Calculated properties

Sn<sub>4</sub>Cu [No. 125] | PBEsol (remark: without LO-TO splitting) | highest-frequency Γ mode without LO–TO splitting 147 cm⁻¹
BiInAu [No. 186] | PET-OMat-S (machine-learned potential) (remark: without LO-TO splitting) | highest-frequency Γ mode without LO–TO splitting 116 cm⁻¹
BiZr [No. 129] | SG4 (remark: without LO-TO splitting) | highest-frequency Γ mode without LO–TO splitting 187 cm⁻¹
ScY<sub>3</sub>C<sub>2</sub>Se<sub>2</sub> [No. 156] | PET-MAD-S 1.6 (machine-learned potential) (remark: without LO-TO splitting) | highest-frequency Γ mode without LO–TO splitting 543 cm⁻¹